DFT results

corundum (Al2O3), Ga_Al, neutral by DFT-HSE06 → on-site force constant of Ga along the softest direction 18.1 eV/Å², middle eigenvalue of the on-site force-constant matrix of Ga 23.4 eV/Å², on-site IFC of Ga (stiffest axis) 23.4 eV/Å²
gas-phase dissociation (SiMeCl2)2 → SiMeCl2 + SiMeCl2, parent molecule: 1,1,2,2-tetrachloro-1,2-dimethyldisilane by ωB97M-V//ωB97X-D3(BJ) (remark: not checked against measurements) → BDE at 0 K 3.44 eV
rutile TiO2 with 2 Sc for Ti and 1 O vacancy in 8 formula units, lowest arrangement found, (101) film clamped to the lattice of MoO2, space group P1, the ideal rutile cell's axes by DFT-PBEsol (remark: not checked against measurements) → cell parameter a 4.631 Å, b-axis length 4.849 Å, lattice parameter c 3.020 Å, cell volume per formula unit 33.80 Å³, maximum absolute deviation of the lattice angles α, β, γ from 90° 4.2 degrees
+2 charge state of the peroxide created when holes self-trap in amorphous 3:1:2 In-Ga-Zn oxide, on atoms within a few Å of an O site at the top of the valence band, originally bonded to Zn at 1.96 Å, In at 2.05 Å, In at 2.07 Å, Fermi level at the conduction band minimum, against the perfect film by DD-PBE0 (remark: a learned potential made the glass; not checked against measurements, and a related check on crystals missed; one site in one model) → formation energy in charge state +2 3.43 eV
the gas-phase ligand exchange Ru(C2H5)Cp(CO)2 + BH3 → RuHCp(CO)2 + BH2CH2CH3 by ωB97X-D3(BJ) → change in entropy from reactants to products at 298 K and 1 bar 37.8 J/(mol K), ΔZPE_rxn 1.6 kJ mol⁻¹
amorphous InGaZnO4 of low density (4.75 g/cm³), O atom (neighbours Ga at 1.79 Å (which has 4 O), In at 2.09 Å (5 O), In at 2.21 Å (4 O); 2.82 Å from the defect) at an O vacancy (charge 0; the missing O was bonded to 1 In, 1 Ga and 1 Zn; nearest metals In at 1.5 Å, Zn at 1.7 Å, Ga at 2.7 Å, Zn at 2.9 Å and Zn at 3.5 Å), 1 eV broadening, energy scale calibrated to ZnO's measured peak by r²SCAN with half a core hole (remark: such values missed their lab check; a learned potential made the glass; includes a lasting rearrangement of the glass) → E_peak (O K-edge XAS, peak 5 of 5) 541.6 eV
methylated a-SiO2 representing SiOCH, with surface densities of 2.8 nm⁻² for Si-CH3 and 1.4 nm⁻² for OH, reaction OH* + HexSH → C6H13S* + H2O (HexSH = hexanethiol), 1.45 nm² cell by r²SCAN+rVV10 (remark: not checked against measurements; one patch of a glass that a learned potential made; the slab may have a lower form) → ΔE, separated reactants → adsorbed products -0.07 eV, reaction energy between isolated reactants and isolated products 0.29 eV, E_des of the gaseous product 0.37 eV
hafnon (HfSiO4), P_Si, net spin 1 μB at charge -4 and 0 μB at charge -5 by DFT-r2SCAN (remark: it has rearranged away from the named sites; one charge is never the lowest (negative U); an unsure charge correction; such values missed their lab check) → Franck–Condon shift d_FC in charge state -4, from the geometry of charge state -5 1.81 eV, Franck–Condon shift d_FC in charge state -5, from the geometry of charge state -4 1.61 eV
N3≡Si• dangling bond near the Si3N4/Al0.25Ga0.75N polar-face interfaces, 1.0 Å into the amorphous Si3N4 from interface 2, the N face, (000-1), of Al0.25Ga0.75N against Si3N4, total charge 0, reaction: Si• + H2 → Si-H + H by LC-ωPBE (remark: one path at one site in one model; the products have a lower arrangement; not checked against measurements) → back-reaction barrier, E_b,rev 0.21 eV, reaction energy 0.39 eV
splitting of a free YCl3(AsH3) molecule into neutral YCl2(AsH3) and Cl fragments by PBE0-D3(BJ)//ωB97X-D3(BJ) (remark: not checked against measurements) → BDE at 0 K 5.63 eV
(0001) LaF3, reaction La* + F* + Al(CH3)3(g) → La(CH3)* + AlF(CH3)2(g) at a top La atom (originally bonded to 9 F), 1.33 nm² cell by ωB97M-V//r²SCAN+rVV10 (remark: not checked against measurements) → reaction energy of the ligand's uptake 0.87 eV
biaxially strained H-covered Si(001)-(2×1), ε = +3.0%, reaction H* + H* → H2(g) (recombinative desorption; both atoms leave one Si atom) with both atoms from the first of two neighbouring top atoms that aren't dimerised (SiH-H and SiH-H), 2.51 nm² cell by ωB97M-V//r²SCAN+rVV10 (remark: r2SCAN+rVV10 missed its lab check on barriers; includes a rearrangement after desorption; the saddle may be that of another motion) → overall kinetic barrier for reaction and desorption (largest cumulative climb between any state and a later one) 2.07 eV
fragmentation of surface-bound MoO2(HCl)N into surface-bound MoO2N and HCl on the (001) face of beta-Mo2N terminated by molybdenum and nitrogen by RPBE//rev-vdW-DF2 (remark: this method puts whole depositions too far uphill) → reaction energy at infinite separation of the adsorbed species 0.09 eV
CH3CH2CH2 on Si-terminated HfSi(210) (b < c < a setting) by optB88-vdW//rev-vdW-DF2 (remark: the same calculation in rev-vdW-DF2 missed its lab check) → ΔE_f [CH4(g)/H2(g) reference] 1.64 eV
CuAu-ordered Ga0.5Al0.5As in P-4m2, Rh_Ga, an ordered alloy by DFT-HSE06 → E_ZPL (electron capture, initial charge 0) 1.04 eV, lattice reorganization energy λ (e⁻ capture, initial q = 0) 0.16 eV, ⟨ħω⟩ (e⁻ capture, initial q = 0) 30 meV, Huang–Rhys factor S (lower bound, electron capture, q = 0) 5.5, classical electron capture barrier ΔE_b (initial charge 0) 1.18 eV, luminescence band maximum for radiative capture of an electron by the defect with charge 0 0.87 eV
dimer-reconstructed Ge(100)-(2×1) surface with each dimer atom capped by one Cl, etch step (*Ge)2GeCl2 + H(g) → (*Ge)GeHCl2 + *Ge• (H• breaking the Ge-Ge back bond; once the site has reacted with 1 Cl2), 1.28 nm² cell by rev-vdW-DF2//r²SCAN+rVV10 (remark: not checked against measurements; includes the strain of a crowded layer; its electronic state is in doubt) → reaction energy relative to the separated reactants -2.07 eV, ΔE (separated reactants → product, best site) -2.07 eV
gaseous AlMe2(NHEt) by PBE0-D3(BJ) → interatomic distance between the central aluminum atom and the carbon atom of the ligand 1.956 Å, interatomic distance between the central aluminum atom and the nitrogen atom of the ligand 1.776 Å, IAO atomic charge at the Al centre 1.16 e, net Bader charge on the Al center 2.33 e
wurtzite AlN co-doped with Mg (16.7% of cation sites) and Ti (16.7% of cation sites), (0001) film at 0% biaxial strain, one quasi-random Al32Mg8Ti8N48 cell by DFT-r2SCAN (remark: not checked against measurements) → unit-cell parameter a 3.189 Å, lattice constant c 5.016 Å
Si substitutional at the W site of freestanding single-layer 2H-WSe2 by rev-vdW-DF2 (remark: such values missed their lab check) → double acceptor level (1-/2-) above E_v 1.72 eV, double acceptor level (1-/2-) below E_c -0.12 eV, (-1/-2) charge transition level relative to the vacuum level -3.59 eV
N_O in free-standing monolayer SnO by r²SCAN+rVV10 with spin–orbit coupling (remark: an unsure charge correction; such values missed their lab check) → double acceptor level (1-/2-) above E_v 4.14 eV, double acceptor level (1-/2-) below E_c -0.74 eV, (-1/-2) charge transition level relative to the vacuum level -1.72 eV
bare Cu(111), band of the bend of CH bonded to two C (the 3rd highest in wavenumber of 8 such; 2 modes per cell) at the reacting site after the step aniline → NHPh* + H* (aniline dissociates at a bond to H), 0.9 nm² cell by r²SCAN+rVV10 (remark: such values missed their lab check in r2SCAN+rVV10; the product may have lower forms) → harmonic band position averaged over modes with intensities as weights 1174 cm-1, harmonic frequency with H replaced by D 863 cm-1
second intermediate in the aqueous cleavage of the Si-N bond of Si(NHSiH3)3-NH2 (a cluster model of silicon nitride) by water (helped by ethylenediamine), 3 further explicit waters, etchant at 1 mol/L, associative path; at this point: adduct by ωB97M-V/SMD//B3LYP-D4 → Wiberg bond index of the Si–N bond to the leaving group 0.35, partial charge on the central Si from IAO population analysis 1.70 e, IAO charge on the leaving N -0.76 e, WBI of the newly formed Si–O bond 0.61
fourth transition state in the aqueous cleavage of the Si-N bond of Si(NH2)2F-NHSiH3 (a cluster model of silicon nitride) by two HF, 3 further explicit waters, etchant at 1 mol/L, its parts already together, associative path; at this point: 2 H transfers by ωB97M-V/SMD//B3LYP-D4 → Wiberg bond index of the Si–N bond to the leaving group 0.46, partial charge on the central Si from IAO population analysis 1.89 e, IAO charge on the leaving N -0.96 e
a-InGaZnO (In:Ga:Zn = 1:1:2), Zn atom (neighbours O at 1.88, 1.91 and 2.00 Å; H at 1.80 Å; nearest metal In at 3.05 Å; 1.8 Å from the defect) at an O vacancy holding two H (charge +2; as one H on metal and a hydroxyl; the missing O was bonded to 1 In, 1 Ga and 2 Zn; nearest metals In at 2.0 Å, Zn at 2.2 Å, Zn at 2.4 Å, Ga at 2.6 Å and Zn at 3.5 Å) by DFT-r2SCAN (remark: such values missed their lab check; a learned potential made the glass; includes a lasting rearrangement of the glass) → C_Q (e²qQ/h) of ⁶⁷Zn -27.9 MHz, quadrupolar asymmetry 0.29